Simulation summary

| crystal | system | functional | remark | result |
|---|---|---|---|---|
| decomposition of adsorbed CCN to adsorbed CN and adsorbed atomic carbon on Co/Si-terminated CoSi(100) | - | optB88-vdW//rev-vdW-DF2 | not checked against measurements; the surface itself rearranges | ΔE of reaction with adsorbates at infinite separation 0.57 eV |
| a-HfO2 (6.7 OH/nm²) | reaction O-[C6H11]* + Hf(NMe2)4 → O-Hf(NMe2)3* + [C6H11]NMe2 (Hf(NMe2)4 = tetrakis(dimethylamido)hafnium) at a full inhibitor layer of 3-hexyne (bound by hexyne + H* → C6H11*; 2.5 per nm²), supercell area 1.19 nm², p_gas = 10 Pa | transition-state theory on r2SCAN+rVV10 | not checked against measurements; an unconfirmed saddle; one patch of a glass that a learned potential made; the separated products may be too high; with estimated vibrations | log10 of net reaction events per site per second at 150 °C, disregarding competing reactions -15.0; log10 of net reaction events per site per second at 250 °C, disregarding competing reactions -13.3; log10 of net reaction events per site per second at 350 °C, disregarding competing reactions -12.2 |
| gaseous LaO | name: lanthanum monoxide | ωB97M-V without VV10//ωB97X-D3(BJ) | not checked against measurements | α_iso (static, electronic) 28.7 Å3 |
| a single Ru adatom on Ta(110) with In in a quarter of its top layer | - | transition-state theory on PBEsol with r2SCAN+rVV10's prefactor | not checked against measurements; the added element's arrangement is assumed; the prefactor is assumed, and may be tenfold off | per-path rate constant for adatom exchange with a surface atom at 25 °C 3.3e-13 s⁻¹; per-path rate constant for adatom exchange with a surface atom at 100 °C 3.4e-08 s⁻¹; per-path rate constant for adatom exchange with a surface atom at 250 °C 0.018 s⁻¹; per-path rate constant for adatom exchange with a surface atom at 400 °C 26 s⁻¹ |
| pre-reactive complex for gas-phase ligand exchange between MoF5 and Al(CH3)2Cl to form MoClF4 and Al(CH3)2F | S = 1/2 | ωB97X-V | - | d(Al–F) for the bond formed by the reaction 1.71 Å; Mayer bond order of the new Al–F bond made by the reaction 0.80 |
| zircon-type HfSiO4 | P(i) defect, in the lowest-energy configuration along its migration path | r2SCAN | not checked against measurements | lowest of the three principal elastic dipole components, charge -1, Fermi level pinned to the VBM (positive = lattice dilation) 10.3 eV; intermediate principal value of the elastic dipole tensor (positive = expansive) for charge state -1, Fermi level at the VBM 22.1 eV; largest principal value of the elastic dipole tensor in charge state -1 with the Fermi level at the VBM (positive for lattice expansion) 36.5 eV |
| Si(NH2)(SiH3)2(NHSiH3) + H2O reaction yielding SiH3(NH2) + Si(OH)(NH2)(SiH3)2 in water | 1 molar in pure water, molecules treated as undissociated, explicit solvent omitted | LC-ωPBE-D3(BJ)/SMD//B3LYP-D4 | checked against only a few measurements | reaction Gibbs energy Δ_rG at 25 °C -29.9 kJ mol⁻¹ |
| aqueous equilibrium [Fe(C2H7NO)(H2O)5]³⁺ ⇌ [Fe(C2H6NO)(H2O)4]²⁺ + H2O + H⁺ | ligand, in any protonation state: ethanolamine | ωB97M-V/C-PCM//B3LYP-D4 with no outer waters and a literature proton hydration energy | the same calculation in ωB97M-V/SMD missed its lab check | pK_a at 25 °C -8.4 |
| non-crystalline SiO2 | reaction Si-O + HBr → Si-Br + H-O of one molecule with one Si-O bond, one 1.63 Å bond screened for a low transition-state energy, first shell of attacked Si: 4 O, of leaving O: 2 Si at 122° from the bond, before the molecule is introduced | r2SCAN+rVV10 | a learned potential made the glass | net Bader charge of the silicon atom under attack 3.25 e; net atomic charge of the leaving O from Bader analysis -1.62 e |
| (0001)-oriented β-Si3N4 with surface concentrations of 6.0 × 10¹⁴ NH2/cm² and 6.0 × 10¹⁴ NH/cm² | Cl atom (in ClH3NSi; bonded to Si) of the adsorbed product of the step N-SiHCl2* + NH3 → N-SiHCl(NH2)* + HCl (earlier: SiHCl3 binds at N-H and loses Cl as HCl), at a coverage of 0.67/nm² | r2SCAN ΔSCF on r2SCAN+rVV10 geometries | its lab check passed, but had no case like this; the product may have lower forms | binding energy E_b of the chlorine 2p3/2 level with respect to the vacuum level of the surface without adsorbates (calibrated to one measured line) 204.03 eV |
| [Mg(H2O)6]²⁺ + C2H6O7P2²⁻ = [Mg(C2H6O7P2)(H2O)4] + 2 H2O (aqueous) | ligand, in any protonation state: 1-hydroxyethane-1,1-diphosphonate | r2SCAN-D4/SMD//B3LYP-D4 with no outer waters | the same calculation in ωB97M-V/SMD missed its lab check; the method's mean absolute error on like measurements is 8.8 log units | log K for binding at 25 °C 12.3 |
| amorphous In-Ga oxide (In:Ga = 2:1) | O atom (bonded to 2 In and 1 Ga; 2.66 Å from the defect) at interstitial H (charge +1; as a hydroxyl; nearest metals In at 2.6 Å, In at 2.6 Å, In at 2.9 Å, In at 3.2 Å and Ga at 3.4 Å) | LAK on r2SCAN geometries | such values missed their lab check; a learned potential made the glass | electric quadrupole coupling constant C_Q of the O-17 nucleus 4.18 MHz |
| amorphous In-Ga-Zn-O (In:Ga:Zn = 1:1:2) | Ga atom (neighbours O at 1.83, 1.85 and 1.86 Å; H at 1.63 Å; nearest metal Ga at 3.02 Å; 1.63 Å from the defect) at an O vacancy holding two H (charge +1; as two H on metals; the missing O was bonded to 1 Ga and 2 Zn; nearest metals Ga at 1.9 Å, Zn at 2.0 Å, Zn at 2.2 Å, Zn at 3.2 Å and Ga at 3.3 Å) | LAK on r2SCAN geometries | a learned potential made the glass; the structure isn't a minimum in HSE06; this form is never the stable one in HSE06 | s-projected atomic spin population (PAW sphere) 0.001 electrons; p-orbital spin population in the atom's PAW sphere 0.005 electrons; d spin density integrated over the atom's PAW sphere 0.001 electrons |
| Al(CH3)2* + MoO2Cl2* → Al(CH3)2Cl* + MoO2Cl* on Mo(110) | - | optB88-vdW//rev-vdW-DF2 | this method puts whole depositions too far uphill | ΔE of reaction with adsorbates at infinite separation 0.01 eV |
| the gas-phase dissociation PH(CF3) → P(CF3) + H | - | PBE0-D3(BJ)//ωB97X-D3(BJ) | not checked against measurements | 0 K bond dissociation energy 3.20 eV |
| aqueous conversion of [In(NH2OH)2(H2O)4]³⁺ (octahedral, singlet, ligand bound by 2 O on N, protonated at amine N ×2) to [In(NH2OH)2(H2O)5]³⁺ (capped octahedral, singlet, ligand bound by 2 O on N, protonated at amine N ×2) | balanced by liquid water; ligand, in any protonation state: hydroxylamine | ωB97M-V/SMD//B3LYP-D4 with no outer waters | not checked against measurements | standard free energy change ΔG° at 25 °C 14.0 kJ mol⁻¹ |